## rhombohedral BaB2GeO6 (R-3), +0.75% uniaxial strain along [0001]
TM results
volume: 11.8 Å^3/atom

## SrCaMgPAs (Cmc21), at 0.5 GPa
MACE-MPA-0 (machine-learned potential) results
volume: 25.5 Å^3/atom

## PdAuCuSn2 (P3m1)
DFT (r2SCAN) results
volume: 18.9 Å^3/atom

## tetragonal ZrNaRb2OF5 (I4mm)
SevenNet-l3i5 (machine-learned potential) results
volume: 17.6 Å^3/atom